r2SCAN-D4//ωB97X-D3(BJ) predicts that gaseous Mo(NCMe) (name: (acetonitrile)molybdenum) (remark: not checked against measurements) has an adiabatic ionisation potential (AIP) for forming the rearranged cation of 5.80 eV and a vertical electron affinity of 0.48 eV.

B2GP-PLYP-D3(BJ)//ωB97X-D3(BJ) gives gaseous ZnEt2 (name: diethylzinc (DEZ)) (remark: not checked against measurements) an AIE of 8.09 eV.

r2SCAN-D4//ωB97X-D3(BJ) predicts that gaseous NiBr(NH2) (name: amidobromonickel) (remark: not checked against measurements; a ground state's spin is unsure; an electronic state is unsure) has an AIE of 9.14 eV.

CCSD(T)//ωB97X-D3(BJ) predicts that gaseous AlCl2(NH2) (name: amidodichloroaluminium) (remark: not checked against measurements) has an AIE of 9.94 eV, an EA_ad of 0.61 eV and an anion vertical detachment energy of 1.99 eV.